Ni3Zn3Ge [R-3m] by DFT (PBEsol) => bulk modulus B0 149 GPa
CaAu2Sn2 [P21/m] by DFT (PBEsol) => bulk modulus B0 70 GPa
In4Cu3 [Cmmm], lattice parameters set to Rh3In4 values by WC => calculated energy band gap 0.0 eV
InLu3C6N12 [R3] by HSE06 hybrid DFT (remark: doubtful) => average electron effective mass 1.83 m₀
ZrNiAgAl [P-3m1] by DFT (PBEsol) => minimum optical phonon frequency ω_min at the Γ point (imaginary modes negative) 102.2 cm⁻¹, phonon-limited in-plane resistivity ρab at 300 K 29.24 micro-ohm cm, ρph(300 K) along c 71.68 micro-ohm cm, EPC constant λ 0.327, 300 K electron mean free path 5.642 nm
Co4NiTa [F-43m] by HSE06 hybrid DFT => V/N 12 Å3/atom
ordered Hf0.5Zr0.5IrAs [P-4m2] by BEEF-vdW (remark: without LO-TO splitting) => highest Γ-point phonon frequency 229 cm⁻¹
Sr2MnZnO2S2 [Cm] by HLE17 => max. atomic spin moment ms 4.433 Bohr magnetons